GGA-PBEsol gives SrBaGeS4 (P21/m, #11) a ΔH_f of -1.5 eV/atom. r²SCAN predicts that LiPoO2Br (P21/m, #11) has a ΔH_f of -1.4 eV/atom.